Calculated properties

HF/ZrN(100), clean surface, coverage 0.73 per nm², reacted: split into F (on Zr) and H (on Zr), 1 F-H bond opened
functional: vdW-DF2
shortest F-Zr bond length between adsorbate and surface: 1.99 Å

monoclinic ZrO₂ [P2₁/c, no. 14], nearest-neighbor Hᵢ–Oᵢ pair, charge -1, C1 symmetry, local vibrational mode: the highest of 3, mainly a stretch of O-H
functional: r²SCAN
harmonic frequency shift on replacing the defect's hydrogen with deuterium: -994.9 cm-1
ratio of harmonic wavenumbers before and after replacing the H atom in the defect with deuterium: 1.375
ν_harm(¹⁸O) − ν_harm(¹⁶O) for isotopic substitution of the defect O: -11.6 cm-1

β-Si3N4(0001) with 6.0 NH2 and 6.0 NH per nm², after adsorbing 1.3 HCl per nm², reaction HCl(g) → HCl(surface, split or whole), 1.50 nm² cell
functional: HSE06//r2SCAN+rVV10
remark: not checked against measurements
cumulative average reaction energy up to this coverage, starting from zero: -0.89 eV
avg. reaction energy, initial coverage 0.7 nm⁻², final coverage as stated: -1.01 eV

gallium phosphide GaP, Asᵢ defect
functional: DD-RSH-CAM
remark: a lower state may be missing; a charge may not be stable; a further charge may be stable; the guest may have taken a host atom's site; this method missed its lab check
highest stable defect charge state: 3 e